Simulation summary

| Compound | System | Theory | Remark | Result |
|---|---|---|---|---|
| Ge(001)-(2×1) with all other surface sites capped by H | reaction CH3* + H* → CH4(g) (recombinative desorption) at facing atoms of two dimer rows (Ge-CH3 and Sn-H), surface cell area 2.56 nm² | HSE06-D3(BJ)//r2SCAN+rVV10 with a ωB97M-V cluster correction | r2SCAN+rVV10 missed its lab check on barriers | activation energy 2.69 eV |
| rutile TiO2 with 1 Nd for Ti and 1 interstitial H in 16 formula units | lowest arrangement found, stress-free, space group P1, the ideal rutile cell's axes a ≤ b | PBEsol on r2SCAN+rVV10 geometries | this method missed its lab check; the rutile cell is partly reconstructed; the rutile cell can't hold a distortion that may lower it | a-axis high-frequency permittivity ε_∞ 6.82; ε^∞_bb 6.79; ε_∞ along c 7.93 |
| the gas-phase reaction VHCl3 → VCl3 + H | - | a collision-limit estimate on CCSD(T)//PBE0-D3(BJ) | not checked against measurements; the program warned about an electronic state | maximum possible log10 k∞ at 200 °C, k∞ in s⁻¹ -4.4; maximum possible log10 k∞ at 300 °C, k∞ in s⁻¹ -0.9; maximum possible log10 k∞ at 400 °C, k∞ in s⁻¹ 1.7 |
| dried amorphous SiO2, with strained, exposed Si and 1.4 free OH per nm² | C atom (bonded to 2 C and Si) of intact adsorbed SiPh(OMe)3, coverage 0.69 per nm² | PBEsol ΔSCF on r2SCAN+rVV10 geometries | its lab check passed, but had no case like this; one small patch, and a learned potential made the glass; the surface is metastable, as it has a lower form; at best metastable, as a reacted form is lower | E_B(C 1s) (adsorbate-free surface E_vac = 0, calibrated to one experimental line) 290.60 eV |